DFT results

## UNi2In (space group Fm-3m), (110) surface, 6.8 Å film
GGA-PBEsol results
DOS within ~0.2 eV of EF: 1.810 states/eV per atom
DOS spin polarization near EF: 60.07 %
max. atomic spin moment ms: 1.981 Bohr magnetons

## Al4Ni3Rh (space group P4/mmm), (110) face, 8.2 Å thick film
GGA-PBEsol results
theoretical bandgap energy: 0.00 eV

## KRhTe2 (space group R-3m)
HLE17 results
theoretical largest Eg near the Fermi energy: 0.673 eV
theoretical energy gap between occupied and unoccupied states: 0.673 eV

## Al2ClITe2 (space group Cm), Ti incorporated on the Al sublattice (next to 1 Cl), 1-in-12 replacement
DFT-LDA results
total magnetic moment per cell: 1 Bohr magnetons
max. atomic spin moment ms: 0.839 Bohr magnetons

## IO4Rb (space group I41/a), (001) face, 6.5 Å thick film
HSE06 hybrid DFT results
theoretical bandgap energy: 4.94 eV

## Pd3Tl2SeS (space group R3m)
DFT-LDA results
remark: doubtful: it includes the strain energy of another functional's geometry
formation energy per atom: -0.36 eV atom⁻¹

## Ti2Ag5 (space group I4/mmm), (110) surface, 8.2 Å film
GGA-PBEsol results
surface energy: 1.53 J/m2

## MoSeTe, P incorporated on the Te sublattice in a sheet, 1-in-12 replacement
r2SCAN meta-GGA results
remark: doubtful
electron affinity χ: 4.85 eV

## O4SbSc (space group P21/c), (001) face, 7.9 Å thick film
r2SCAN meta-GGA results
surface energy: 1.56 J/m2

## Ga2Al2P3As (space group P1), neutral P-on-As antisite (next to 2 Al and 2 Ga), 32-atom cell
r2SCAN meta-GGA results
average nearest-neighbor outward relaxation at the defect site: -0.061 Å
maximum change in position of a host atom: 0.067 Å

## Mg2NiY, (001)-oriented film, thickness t ≈ 12 Å (ordered-cell indices), Zn substitution at the outermost Mg sites
HSE06 hybrid DFT results
electron work function: 3.94 eV

## CrRu3 (space group P63/mmc)
SevenNet-l3i5 (machine-learned potential) results
second-order elastic constant C44: 69.50 GPa
ν (Hill average): 0.355
vL (polycrystal): 5.774 km s⁻¹
S-wave velocity of the polycrystalline material: 2.736 km s⁻¹
elastic Debye temperature θD: 384.9 K

## Fe3Pt3V2 (space group Pmmm), neutral vacancy on the Fe sublattice (site 3 of 3), pure-element reservoirs, 32-atom supercell
r2SCAN meta-GGA results
remark: doubtful
ΔEf: 1.70 eV

## TiPd4Al3 (space group R-3m), neutral Al vacancy (site 2 of 2), 32-atom cell
GGA-PBEsol results
DOS within ~0.4 eV of EF: 0.564 states/eV per atom

## GaIn4Se2Te3 (space group Cm), neutral vacancy on the Se sublattice (next to 3 Ga and 3 In), simulation box of 30 atoms
GGA-PBEsol results
DOS within ~0.4 eV of EF: 0.365 states/eV per atom

## Ni4Ta3 (space group I4/mmm)
EAM (force field) results
remark: doubtful: it relaxed to a cell whose proportions differ from the given one's by over 8%
volume: 13.5 Å^3/atom